* mawsonite Cu₆Fe₂S₈Sn, (110) facet, a half layer of Cu termination above 2 S: DFT (r2SCAN) tensile surface stress averaged over directions -0.5 N/m
* La3CuSnS7 [P63], (10-10) surface, ending in S over S and La: DFT (r2SCAN) tensile surface stress averaged over directions 1.0 N/m
* BaGdO₂ (barium gadolinium oxide) [No. 166], (0001) facet, a half layer of Ba termination above O: DFT (r2SCAN) tensile surface stress averaged over directions 0.8 N/m
* α-zirconium monosilicide, (100) facet, Zr termination above Si: DFT (r2SCAN) tensile surface stress averaged over directions 0.3 N/m
* BiCrFO₄ [No. 12], (110) facet, F termination above O: DFT (r2SCAN) tensile surface stress averaged over directions 0.1 N/m
* UCr₆P₄ (uranium chromium phosphide) [No. 187], (112̄0) facet, P termination above 2 Cr: DFT (r2SCAN) tensile surface stress averaged over directions -0.3 N/m
* intermetallic Ta₄Rh₅ [No. 139], (110) facet, a half layer of Rh termination above 2 Ta: DFT (r2SCAN) tensile surface stress averaged over directions 2.3 N/m
* Ca₃Zn₄Si₄ (calcium zinc silicide) [No. 71], (010) facet, Ca₃Zn₄Si₄ termination above Ca₃Zn₄Si₄: DFT (r2SCAN) tensile surface stress averaged over directions 0.4 N/m
* epsilon-tricopper antimonide [No. 59], (011) facet, Sb termination above Cu: DFT (r2SCAN) tensile surface stress averaged over directions 2.7 N/m
* B19 PdTi, (001) facet, Ti termination above Pd: DFT (r2SCAN) tensile surface stress averaged over directions 0.9 N/m
* Ba₃Gd₂O₇ (barium gadolinium oxide) [No. 139], (001) facet, O termination above Ba: DFT (r2SCAN) tensile surface stress averaged over directions 1.0 N/m
* Cu₂Ru₃O₈ (copper ruthenium oxide) [No. 12], (421̄) facet, Cu termination above Ru₃O₈: DFT (r2SCAN) tensile surface stress averaged over directions 1.5 N/m
* cinnabar-type mercury selenide [No. 154], (101̄0) facet, Se termination above Hg: r2SCAN+rVV10 tensile surface stress averaged over directions 0.2 N/m
* Ti₃B₂ (titanium boride) [No. 127], (110) facet, a half layer of Ti termination above Ti: DFT (r2SCAN) tensile surface stress averaged over directions 3.1 N/m
* β-antimony tetroxide, (111̄) facet, O (out of SbO) termination above Sb (out of SbO) and O: DFT (r2SCAN) tensile surface stress averaged over directions 0.0 N/m
* intermetallic YHfAu₄ [No. 123], (100) facet, a half layer of HfAu₂ termination above YAu₂: DFT (r2SCAN) tensile surface stress averaged over directions 0.7 N/m
* ZnFeAlO₄ (zinc iron aluminum oxide) [No. 74], (110) facet, a half layer of Zn termination above FeAlO₄: r2SCAN+U tensile surface stress averaged over directions 1.3 N/m
* Zr₂TaC₂ (zirconium tantalum carbide) [No. 15], (010) facet, Zr termination above ZrC₂: DFT (r2SCAN) tensile surface stress averaged over directions 0.7 N/m
* Nb9WO25 [C2], (10-1) surface, ending in half a plane of O over NbO: r2SCAN+U tensile surface stress averaged over directions 1.9 N/m
* BaNi2Al5 [Immm], (011) surface, ending in half a plane of Ba over Al: DFT (r2SCAN) tensile surface stress averaged over directions 0.1 N/m
* Cu3Au-type Pd₃Sn, (110) facet, a half layer of Pd termination above PdSn: DFT (r2SCAN) tensile surface stress averaged over directions 1.1 N/m
* copper molybdate-III, (111) facet, 2 O termination above O: DFT (r2SCAN) tensile surface stress averaged over directions 1.1 N/m
* CdIn2GeAs4 [I-42m], (001) surface, ending in half a plane of In over 2 As: r2SCAN+rVV10 tensile surface stress averaged over directions 0.6 N/m
* Fe₃B₂ (iron boride) [No. 127], (201) facet, B termination above Fe: DFT (r2SCAN) tensile surface stress averaged over directions 3.4 N/m
* Y6GaAl2 [Immm], (110) surface, ending in half a plane of Ga over Y: DFT (r2SCAN) tensile surface stress averaged over directions 0.2 N/m
* Ge₅SeTe₄ [No. 12], (312̄) facet, Ge5SeTe4 termination above Ge5SeTe4: r2SCAN+rVV10 tensile surface stress averaged over directions -1.0 N/m
* intermetallic CuAl [No. 12], (100) facet, Al termination above Cu: DFT (r2SCAN) tensile surface stress averaged over directions 3.6 N/m
* intermetallic Au₄Ga [No. 65], (110) facet, Au termination above Au and Ga: DFT (r2SCAN) tensile surface stress averaged over directions 1.2 N/m
* LaRh2Si2 [I4/mmm], (101) surface, ending in Si over Rh: DFT (r2SCAN) tensile surface stress averaged over directions 1.6 N/m
* intermetallic NbAu [No. 67], (110) facet, NbAu termination above NbAu: DFT (r2SCAN) tensile surface stress averaged over directions 2.4 N/m
* Sr₂Ru₇O₁₈ (strontium ruthenium oxide) [No. 2], (11̄1) facet, 2 O (out of SrO₆) termination above a half layer of Ru, a half layer of Ru, SrO₄ (out of SrO₆) and 3 O: DFT (r2SCAN) tensile surface stress averaged over directions 0.3 N/m
* Ca2InRhO6 [P21/c], (10-1) surface, ending in O over O, O and Ca2InRh: DFT (r2SCAN) tensile surface stress averaged over directions 0.9 N/m